Calculated properties

formula  symmetry  system  method  result
Cd₄Te₂SeS  I4̄2m  -  r2SCAN+rVV10  elastic constant (C11) 61.3 GPa; elastic constant (C12) 44.5 GPa; elastic constant (C13) 43.9 GPa; elastic constant (C33) 58.7 GPa; elastic constant (C44) 19.3 GPa; elastic constant (C66) 21.5 GPa
SnMn₂Rb₃F₉  P3̄m1  Sn-119 Mossbauer data  DFT-r2SCAN  isomer shift against CaSnO3 or SnO2 (Sn) 4.48 mm/s; quadrupole splitting (Sn) 0.11 mm/s; field gradient Vzz (Sn) -1.33 ×10²¹ V/m²; field gradient's asymmetry (Sn) 0.00